β-KBiS$_{2}$, S self-interstitial, at the defect's most favorable μ limit / r2SCAN+rVV10 with HSE06 band edges (remark: further charges may be stable) / formation energy with Fermi level at valence band top (charge +4) -0.66 eV / formation energy with Fermi level at valence band top (charge +3) -0.42 eV / formation energy with Fermi level at valence band top (charge +2) -0.12 eV / formation energy with Fermi level at valence band top (charge +1) 0.68 eV / formation energy with Fermi level at valence band top (charge 0) 1.42 eV / formation energy with Fermi level at valence band top (charge -2) 5.94 eV